Computed values

cubic In2O3, Pd_{In} defect, at the 8a Wyckoff position with 6 O nearest neighbours, average distance 2.18 Å / DD-RSH-CAM / emission FWHM at 300 K for hole capture in charge state 0: 0.70 eV
tetragonal AlTi (P4/mmm), migration of the H interstitial / PBEsol on rescaled r2SCAN geometries (remark: not checked against measurements; run without spin, though r2SCAN would give the crystal moments) / migration energy for three-dimensional diffusion excluding zero-point energy: 0.86 eV / 3D diffusion barrier with r2SCAN zero-point correction: 0.86 eV
α-quartz SiO2 (P3221), P on O's site, net spin 0 μB at charge +3 and 1 μB at charge +2 / HSE06 hybrid DFT (remark: it has rearranged away from the named sites; one charge is never the lowest (negative U); a lower electronic state was found; an unsure charge correction; such values missed their lab check) / Franck–Condon shift d_FC in charge state +3, from the geometry of charge state +2: 1.97 eV / Franck–Condon shift d_FC in charge state +2, from the geometry of charge state +3: 2.66 eV
the gas-phase dissociative electron attachment e⁻ + Sn(allyl)2 → Sn(allyl)⁻ (rearranged) + allyl / ωB97M-V//ωB97X-D3(BJ) (remark: not checked against measurements) / thermochemical onset at 0 K: 1.14 eV
Σ57 (445)[1-10] symmetric tilt grain boundary in fcc Al / r2SCAN meta-GGA (remark: not checked against measurements) / work of separation (W_sep): 1.50 J/m2
H_O in a-InZnO (In:Zn = 1:1), E_F = E_CBM, μ referenced to ½O2 and ½H2 / HSE06 hybrid DFT (remark: a learned potential made the glass; not checked against measurements) / std. dev. of formation energy over sites, q = +1: 0.27 eV
bare Co(0001), reaction MoF6 → MoF5* + F* (dissociative adsorption), 0.84 nm² cell / rev-vdW-DF2//r2SCAN+rVV10 (remark: r2SCAN+rVV10 missed its lab check on barriers; a higher saddle may lie on the way; the saddle covers only a later part of the step) / reaction barrier referenced to the starting point of the path: -0.09 eV / apparent barrier referenced to separated reactants: -1.00 eV / ΔE‡_rev: 0.28 eV / overall activation energy, largest rise from any state to a later one: 0.30 eV
step in which adsorbed NH3 and adsorbed F react to give adsorbed NH2 and adsorbed HF on N/Ti-terminated TiN(100) / harmonic transition-state theory on r2SCAN+rVV10//rev-vdW-DF2 (remark: the same calculation in rev-vdW-DF2 missed its lab check on barriers; freeing the products takes more than this barrier; a lower minimum lies just before the saddle; a reactant or product has no intact minimum) / base-10 logarithm of the per-site forward rate constant in s⁻¹ at 200 °C and unit coverages: -5.6 / base-10 logarithm of the per-site forward rate constant in s⁻¹ at 300 °C and unit coverages: -2.2 / base-10 logarithm of the per-site forward rate constant in s⁻¹ at 400 °C and unit coverages: 0.1
the transition state of the gas-phase reaction HfI4 + Si(OH)(OSiH3)3 → Hf(OH)I3 + SiI(OSiH3)3, singlet path; second reactant: a molecular model of a lone silanol; surface modeled: silica / ωB97X-D3(BJ) (remark: another of the model's groups binds in the highest saddle, which may lie too low) / absolute value of the imaginary frequency: 87 1/cm / d(Hf–O) of the additional bond between the reactants: 2.25 Å / Mayer bond order of the extra hafnium–oxygen bond connecting the two reactant fragments: 0.36 / Σq_Hirshfeld (atoms of reactant 1): -0.07 e
trigonal Ag3O (P-31m), geometry optimized at the r²SCAN level / LAK + Boltzmann transport with a constant mean free path (remark: the same calculation in r2SCAN missed its lab check; it has a gap, or nearly one, in some functional, so may be no metal) / Hall carrier concentration n_H at 295 K (from the magnitude of the mean R_H): 0.187 ×10²² cm⁻³ / Hall mobility at 295 K normalized to a 1 nm mean free path: 2.89 cm²/Vs
m-HfO2, Al_{Hf}–H_{i} complex, charge 0, atom: Al with 6 O at 1.87 to 2.18 Å, part of the defect / PBEsol ΔSCF on r2SCAN geometries (remark: such values missed their lab check, which had only other elements) / Al 2p XPS chemical shift vs. Al on the Hf site (q = -1): 0.21 eV
MoO2I/MoSi2(10-11) (hexagonal phase, Si termination) / rev-vdW-DF2 (remark: this method missed its lab check) / chemisorption or physisorption energy (negative if bound): -4.93 eV / energy of formation from Mo(s), HI(g), H2O(g) and H2(g): -3.18 eV
adsorbed Nb(CH2)(CH3)2Cl2 on Si-terminated NbSi2(10-12) / rev-vdW-DF2 (remark: this method missed its lab check; a bond is so stretched that an adsorbate may be little more than its pieces; some starts fell apart, so it may be short-lived) / energy of formation from Nb(s), CH4(g), HCl(g) and H2(g): -0.79 eV
amorphous InGaZnO4, In atom (bonded to 6 O; 3.44 Å from the defect) at an O vacancy holding one H (charge -1; as H on metal; the missing O was bonded to 2 Ga and 1 Zn; nearest metals Ga at 1.6 Å, Zn at 1.6 Å, Ga at 1.9 Å, Zn at 3.6 Å and Ga at 3.8 Å) / r2SCAN meta-GGA (remark: not checked against measurements; a learned potential made the glass; metals trap two of the electrons, and in HSE06 such forms are almost never as stable as charge +1; includes a lasting rearrangement of the glass; without the cell's charged background, about 0.2 eV higher per unit of positive charge; with the core hole its sign may differ) / ΔE_B(In 1s, initial state) with respect to the pristine-film In average: -0.15 eV / initial-state indium 1s core-electron binding energy minus that of the same atom without the defect: 0.02 eV
the gas-phase dissociative ionization e⁻ + AlCl(NEtMe) → AlCl + NEtMe⁺ (rearranged) + 2 e⁻ / PBE0-D3(BJ)//ωB97X-D3(BJ) (remark: not checked against measurements) / thermochemical onset at 0 K: 7.18 eV
formation of MoO(NH2)* and Cl* from MoO(NH2)Cl* on the Mo/N-terminated β-Mo2N(001) slab / RPBE//rev-vdW-DF2 (remark: this method puts whole depositions too far uphill) / reaction energy E_rxn, non-interacting separate adsorbates: -0.19 eV
dissociative electron capture by gaseous CF3OCF=CF2 to yield CF3OCCF2 and F⁻, parent molecule: perfluoro(methyl vinyl ether) / CCSD(T)//ωB97X-D3(BJ) (remark: not checked against measurements) / thermochemical onset at 0 K: 1.89 eV
a-In–Ga–Zn–O with cation ratio In:Ga:Zn = 2:1:3, O atom (bonded to 3 In and 1 Zn at 2.00 to 2.19 Å), quenched structure 1, no defects / r2SCAN with semicore states (remark: such values missed their lab check; a learned potential made the glass) / oxygen-17 quadrupolar coupling C_Q: 1.89 MHz
third transition state in the aqueous cleavage of the Ge-O bond of Ge(OH)3-OSi(OH)3 (a cluster model of SiGe's oxide) by HF, 3 further explicit waters, etchant at 1 mol/L, associative path; at this point: Ge-O breaks / B3LYP-D4/C-PCM / distance between the central Ge and the leaving O: 2.384 Å / absolute value of the imaginary frequency: 68 1/cm
polar o-phase (Pca21) Hf0.5Zr0.5O2 (010) film with 6 layers of metal ions and vacuum on both sides, P_s along c, interleaved Hf and Zr atomic layers, double-sided NH3 adsorption, 1 per side per 27 Å² cell / r2SCAN on r2SCAN+rVV10 geometries (remark: not checked against measurements) / surface energy (mean of both faces, relative to the crystal and free NH3 at 0 K): 1.04 J/m2 / relative energy ΔE taking the bulk m-phase (P21/c) and isolated NH3 at 0 K as zero: 342.7 meV per cation / bulk energy of the parent phase with respect to monoclinic P21/c bulk: 54.6 meV per cation / mean NH3 uptake energy per molecule, relative to the adsorbate-free film (negative if downhill): -1.523 eV
Al(CH3)I2* dissociation to Al(CH3)I* + I* at the (110) surface of molybdenum / harmonic transition-state theory on RPBE//rev-vdW-DF2 (remark: an adsorbate has partly split; a pose with a barely broken bond is lower; the path may not begin at the reactant's pose) / log10 of the reverse rate coefficient in s⁻¹ per surface site at 300 °C, for unit coverages of the reacting species: -13.5
the reaction CH3C(C)C(CH)O* → CH3C(C)CO* + CH* on Ru(0001) / optB88-vdW//rev-vdW-DF2 (remark: not checked against measurements) / reaction energy E_rxn, non-interacting separate adsorbates: -0.59 eV
β-Si3N4(0001) functionalized with Si-H (6.0 nm⁻²) and NH (6.0 nm⁻²), butanethiol adsorbed, simulation cell cross-section 1.50 nm² / transition-state theory on ωB97M-V//r2SCAN+rVV10 (remark: not checked against measurements) / k_B T² d ln k_des/dT for molecular desorption at 250 °C: 0.52 eV / lg(k_des/s⁻¹), molecular desorption, T = 150 °C: 10.4 / lg(k_des/s⁻¹), molecular desorption, T = 250 °C: 11.7 / lg(k_des/s⁻¹), molecular desorption, T = 350 °C: 12.4 / lg(k_des/s⁻¹), molecular desorption, T = 450 °C: 13.0
amorphous In-Ga-Zn oxide (In:Ga:Zn = 2:1:2), O atom (bonded to 1 In, 1 Ga and 2 Zn; 3.57 Å from the defect) at interstitial H (charge +1; as a hydroxyl; nearest metals Ga at 2.4 Å, In at 2.4 Å, In at 2.7 Å, Zn at 2.8 Å and Zn at 3.0 Å) / HSE06 on r2SCAN geometries (remark: such values missed their lab check; a learned potential made the glass) / oxygen-17 quadrupolar coupling C_Q: -1.61 MHz
gaseous SiF2(dmae), name: (2-dimethylaminoethoxo)difluorosilicon / ωB97M-V//ωB97X-D3(BJ) (remark: not checked against measurements) / adiabatic ionisation potential (AIP): 4.69 eV
a 5-layer stack of MoS2 in AbA BcB CbC BaB AbA stacking, sites lettered from the bottom, anions in capitals / r2SCAN+rVV10 / lattice constant a (taken from the isolated layer and kept fixed): 3.171 Å
gaseous Mo(NMe2)2⁺, quartet, cation of: bis(dimethylamido)molybdenum / ωB97X-D3(BJ) / energy of zero-point vibrations: 4.482 eV
amorphous Si2N2O with 1.7 NH2, 3.4 OH and 3.4 NH per nm², reaction N-H* + PCl3 → N-PCl2* + HCl, 1.18 nm² cell / rev-vdW-DF2//r2SCAN+rVV10 (remark: not checked against measurements; its edge-sharing tetrahedra may be unusually reactive; one patch of a glass that a learned potential made; the adsorbed by-product has given its proton to another atom; the slab has a lower form) / reaction energy with the products still adsorbed, referenced to the separated reactants: -0.87 eV / product desorption energy: 0.72 eV
tetragonal (P42/nmc) ZrO2 with La on 6.25% of the cation sites, Ge on 3.12% of the cation sites and compensating vacancies on 1.56% of the O sites, stress-free, one quasi-random Zr29La2GeO63 cell / DFT (PBEsol) (remark: not checked against measurements) / computed electronic band gap (counting any defect levels): 3.91 eV
amorphous In-Ga-O with In:Ga = 1:2, Ga atom (neighbours O at 1.84, 1.85 and 1.87 Å; nearest metal Ga at 2.75 Å; 1.77 Å from the defect) with the most spin in its sphere at an O vacancy (charge +1; the missing O was bonded to 2 In and 2 Ga; nearest metals Ga at 1.8 Å, In at 2.1 Å, In at 2.2 Å, Ga at 2.5 Å and Ga at 3.8 Å) / HSE06 on r2SCAN geometries (remark: not checked against measurements; a learned potential made the glass; this method's Ga and In couplings were 30 to 70% too small in two measured radicals; the isotropic part lacks core polarization; this form is never the stable one in HSE06) / ⁶⁹Ga isotropic HFC constant: 1497 MHz / smallest-magnitude ⁶⁹Ga A-tensor principal value: 1431 MHz / principal ⁶⁹Ga HFCC (middle in magnitude): 1437 MHz / ⁶⁹Ga hyperfine tensor eigenvalue of greatest magnitude: 1624 MHz
reaction AlOCl(g) + e⁻ → AlCl(g) + O⁻(g) / PBE0-D3(BJ)//ωB97X-D3(BJ) (remark: not checked against measurements) / thermochemical onset at 0 K: 2.78 eV
gas-phase dissociation SiH3(CH2Ph) → SiH2(CH2Ph) + H / r2SCAN-D4//ωB97X-D3(BJ) (remark: not checked against measurements) / 0 K bond dissociation energy: 3.71 eV